Simulation summary

compound & space group & functional & result \\
\hline
germanium dioxide (GeO$_{2}$) & Pbcn, orthorhombic & the study of doping limits (r²SCAN, against HSE06's band edges) & n-type doping limit below the conduction band minimum -1.18 eV; p-type dopability limit above the valence band edge 1.07 eV \\
Ga$_{4}$Sb$_{3}$As & I$\bar{4}$2m, tetragonal & the study of doping limits (r²SCAN+rVV10, against HSE06's band edges) & n-type doping limit below the conduction band minimum -0.24 eV; p-type dopability limit above the valence band edge -0.85 eV; doping limit (lesser of n-type and p-type) -0.85 eV \\
CdAg$_{2}$GeTe$_{3}$Se & Cm, monoclinic & the study of doping limits (r²SCAN+rVV10, against HSE06's band edges) & n-type doping limit below the conduction band minimum 0.23 eV; p-type dopability limit above the valence band edge 0.07 eV; doping limit (lesser of n-type and p-type) 0.07 eV \\
SnCdCu$_{2}$Te$_{2}$S$_{2}$ & Fmm2, orthorhombic & the study of doping limits (r²SCAN+rVV10, against HSE06's band edges) & n-type doping limit below the conduction band minimum 0.16 eV; p-type dopability limit above the valence band edge -0.11 eV \\
CdHg$_{2}$Se$_{3}$ & Cc, monoclinic & the study of doping limits (r²SCAN+rVV10, against HSE06's band edges) & n-type doping limit below the conduction band minimum -0.85 eV; p-type dopability limit above the valence band edge -0.04 eV \\
GeAs$_{2}$Se$_{4}$ & R$\bar{3}$m, rhombohedral & the study of doping limits (r²SCAN+rVV10, against HSE06's band edges) & n-type doping limit below the conduction band minimum 0.95 eV; p-type dopability limit above the valence band edge 0.36 eV \\
TbCuTeS & P21/c & the study of doping limits (r²SCAN, against HSE06's band edges) & n-type doping limit below the conduction band minimum 0.43 eV \\
AlAgTeSe & I2$_{1}$2$_{1}$2$_{1}$, orthorhombic & the study of doping limits (r²SCAN+rVV10, against HSE06's band edges) & n-type doping limit below the conduction band minimum 0.84 eV; p-type dopability limit above the valence band edge 0.14 eV \\